At the HSE06 + one-dimensional multiphonon theory level, a gold substitutional on hafnium in monoclinic HfO₂ (#14) (total magnetization (μB): 0 for q = -1, 1 for q = -2) (remark: the host also self-traps holes; other routes probably dominate; such values missed their lab check badly, and real capture can be far faster) shows a direct multiphonon capture cross-section at 300 K (hole capture at charge -2) of 2.1e-23 cm², a direct multiphonon capture cross-section at 150 K (hole capture at charge -2) of 2e-24 cm², a direct multiphonon capture cross-section at 450 K (hole capture at charge -2) of 3.2e-22 cm², a direct multiphonon capture coefficient at 300 K (hole capture at charge -2) of 1.4e-16 cm³/s and an activation energy of the capture cross-section near 300 K (hole capture at charge -2) of 0.15 eV.
At the HISS + one-dimensional multiphonon theory with HSE06 coupling level, a gallium vacancy complexed with a boron substitutional on gallium in wurtzite GaN (total magnetization (μB): 1 for q = -2, 0 for q = -3) (remark: from an extrapolated curve; other routes probably dominate; such values missed their lab check badly, and real capture can be far faster) shows a direct multiphonon capture cross-section at 300 K (hole capture at charge -3) of 4.5e-24 cm².
At the r²SCAN + one-dimensional multiphonon theory with HSE06 coupling level, a manganese substitutional on gallium in monoclinic indium gallium zinc oxide (InGaZnO₄) (#10) (cation-ordered structure, total magnetic moment 4 μB for q = 0 and 5 μB for q = -1) (remark: one charge would lose its carrier to a band; from an extrapolated curve; other routes probably dominate; such values missed their lab check badly, and real capture can be far faster) shows a direct multiphonon capture cross-section at 300 K (hole capture at charge -1) of 6.2e-19 cm².
At the HSE06 + one-dimensional multiphonon theory level, an oxygen vacancy complexed with a sulfur substitutional on oxygen in α-quartz SiO₂ (#154) (total spin moment of 1 μB in the +1 charge state and 0 μB in the 0 charge state, with a metastable structure in the 0 charge state) (remark: one charge is never the lowest (negative U); other routes probably dominate; such values missed their lab check badly, and real capture can be far faster) shows a direct multiphonon capture cross-section at 300 K (electron capture at charge +1) of 3.1e-16 cm², a direct multiphonon capture cross-section at 150 K (electron capture at charge +1) of 1.9e-16 cm², a direct multiphonon capture cross-section at 450 K (electron capture at charge +1) of 6.7e-16 cm², a direct multiphonon capture coefficient at 300 K (electron capture at charge +1) of 5.1e-09 cm³/s and an activation energy of the capture cross-section near 300 K (electron capture at charge +1) of 0.04 eV.
At the DD-r²SCAN + one-dimensional multiphonon theory with HSE06 coupling level, hydrogen at an interstitial site complexed with a nitrogen substitutional on carbon in 4H-SiC (C(k) site, total magnetization 1 μ_B (q = +1) and 0 μ_B (q = 0)) (remark: one charge is never the lowest (negative U); other routes probably dominate; such values missed their lab check badly, and real capture can be far faster) shows a direct multiphonon capture cross-section at 300 K (electron capture at charge +1) of 1.5e-22 cm².
At the DD-r²SCAN + one-dimensional multiphonon theory with HSE06 coupling level, hydrogen at an interstitial site complexed with a substitutional gold dopant in diamond cubic Si (total magnetization (μB): 1 for q = +1, 2 for q = 0) (remark: the spin is unsure; from an extrapolated curve; such values missed their lab check badly, and real capture can be far faster) shows a direct multiphonon capture cross-section at 300 K (hole capture at charge 0) of 9.5e-15 cm².
According to HISS + one-dimensional multiphonon theory with HSE06 coupling, an arsenic substitutional on silicon in beta-Si₃N₄ (total magnetization (μB): 0 for q = -1, 1 for q = -2) (remark: it has rearranged away from the named sites; one charge is never the lowest (negative U); the carrier changes its orbital on the way; from an extrapolated curve; depends on where the coupling is taken; such values missed their lab check badly, and real capture can be far faster) has a direct multiphonon capture cross-section at 300 K (electron capture at charge -1) of 2.9e-19 cm².